Simulation summary

According to r2SCAN+rVV10, ZnMe2 adsorbed on bare TiN(100) (adsorbed as the whole molecule, 0.86 per square nanometre) has a net Bader charge on the adsorbate of -0.16 e and a work function change on adsorption of 0.28 eV.
According to optB88-vdW//rev-vdW-DF2, BHCl2 on Cu(111) (remark: the same calculation in rev-vdW-DF2 missed its lab check on binding energies) has a harmonic free energy of adsorption at 10 Pa (200 °C) of 0.60 eV, a harmonic free energy of adsorption at 10 Pa (300 °C) of 0.85 eV and a harmonic free energy of adsorption at 10 Pa (400 °C) of 1.09 eV.
According to ωB97M-V//ωB97X-D3(BJ), the gas-phase dissociative electron attachment e⁻ + SnCp(OH) → Sn(OH)⁻ + Cp (remark: not checked against measurements) has a thermochemical threshold energy at 0 K of 1.85 eV.
At the HSE06 on r2SCAN+rVV10 geometries level, polar orthorhombic (Pca21) ZrO2 with Gd on 6.25% of the cation sites and Ta on 6.25% of the cation sites (cell and ions relaxed to zero stress, single Zr28Gd2Ta2O64 SQS cell) (remark: not checked against measurements; 4f levels left out) shows a computed band gap (counting any defect levels) of 5.3 eV.